First-principles data

crystal & symmetry & system & functional & remark & ΔE$_{sub}$ [eV] \\
\hline
C$_2$SiTi & P3m1 & niobium at the titanium position (Nb$_{Ti}$) (site 2 of 3), sublattice concentration 1/12 & GGA-PBE & doubtful: it includes the strain energy of another functional's geometry & 0.82 \\
NbW3S8 & P-6m2 & Se substituting for S (site 3 of 4), 1 in 24 & PBE+D3(BJ) & - & 0.57 \\
AlGa$_2$N$_4$Sc & P$\bar{4}$2m & germanium at the scandium position (Ge$_{Sc}$), sublattice concentration 1/4 & WC & doubtful: it includes the strain energy of another functional's geometry & 3.59 \\
GaAl6P7 & Cm & Hg substituting for Al (site 3 of 6), 1 in 18 & PET-OMat-S+D3(BJ) (machine-learned potential) & - & 2.11 \\